* Au2MoO4 in Fd-3m, no. 227: AM05 CBM effective mass 1.59 m_e
* Ni5GaP in P4/mmm, no. 123, +2% biaxial strain in the (100) plane, other dimensions held: HSE03 DOS near E_F (about ±0.2 eV) 0.115 states/eV per atom, E_strained − E_unstrained 11.85 meV atom⁻¹, mean in-plane normal stress in the tension-positive convention 7.981 GPa
* LiZnAs in P63mc: PBEsol atomic volume 16 A^3/atom
* WSeTe in Cm, no. 8: LDA (remark: doubtful: it includes the strain energy of another functional's geometry) total-energy difference E − E(ordered C2/m) 47.87 meV atom⁻¹
* Sc2AgZn in Pmma, no. 51, +0.5% biaxial strain in the (001) plane: r2SCAN DOS near E_F (about ±0.2 eV) 0.710 states/eV per atom, E_strained − E_unstrained 0.487 meV atom⁻¹, mean in-plane normal stress in the tension-positive convention 0.799 GPa
* Sc3Hf2N4 in R-3m, no. 166: PET-OMAD-S (machine-learned potential) frequency of the lowest Γ-point optical mode (negative values denote imaginary frequencies) 67.19 cm⁻¹
* HfTaSnTe6 in P3m1, no. 156, +3% uniaxial strain along [11-20]: rev-vdW-DF2 atomic volume 30 A^3/atom
* AgAlS2 in R3m: SCAN CBM effective mass 0.21 m_e
* SnHg2Mg3Se6 in C2, no. 5: r2SCAN DOS near E_F (about ±0.4 eV) 0.109 states/eV per atom
* Fe5Co2Ni in F222, no. 22: PBEsol+DMFT max. long-lived d moment (PM state) 1.514 μ_B, max. d-shell μ_inst 2.263 μ_B, quasiparticle mass renormalization 2.967
* TiAg in P4/mmm, no. 123: r²SCAN-L computed band gap 0.0 eV
* RuSi in P6_3/mmc, no. 194: RPA@r²SCAN relative energy E_rel (reference: P4/nmm structure) 97.34 meV atom⁻¹
* MnPt3Ni4 in P4/mmm, no. 123, +1% biaxial strain in the (001) plane, other dimensions held: HSE06 (remark: not the ground state) DOS near E_F (about ±0.2 eV) 0.377 states/eV per atom, spin polarization near the Fermi level -42.83 %, highest spin moment of any atom 3.951 μ_B
* CrNi7 in Fm-3m, no. 225: RPA@PBEsol (remark: doubtful: it includes the strain energy of another functional's geometry) formation energy from the elements 0.1 eV per atom
* rock-salt NaF, -1.6% biaxial strain in the (001) plane: PBEsol+D3(BJ) directionally averaged hole effective mass (harmonic mean) 2.217 m_e, E_strained − E_unstrained 3.288 meV atom⁻¹, mean in-plane normal stress in the tension-positive convention -2.535 GPa
* TaNbSe in P4mm, no. 99, P4mm order with 27% unlike pairs: rVV10 atomic volume 20 A^3/atom
* Nb4W2Mo3 in P-3m1, no. 164, +1% biaxial strain in the (0001) plane, other dimensions held: mBEEF (remark: doubtful) DOS near E_F (about ±0.2 eV) 0.573 states/eV per atom
* 4H-SnS2: rev-vdW-DF2 atomic volume 23 A^3/atom
* MoCo in Pmma, no. 51: LDA computed band gap 0.0 eV
* PdPtSn2S6 in Cm, no. 8: SCAN0 computed band gap 2.8 eV
* Sc4ZrAg5 in P4/mmm, no. 123: r²SCAN+D3(BJ) DOS near E_F (about ±0.2 eV) 0.867 states/eV per atom
* BaTi2AlO6 in Cm, no. 8: TM net magnetic moment μ 0.1 μB per atom
* V4TaC5 in I4/m: PBEsol computed band gap 0.0 eV
* C2H6Hg2O6S2 in C2/c, no. 15, at 4.5 GPa: rVV10 (remark: without LO-TO splitting) maximum zone-center phonon frequency (no LO-TO splitting) 3118 cm⁻¹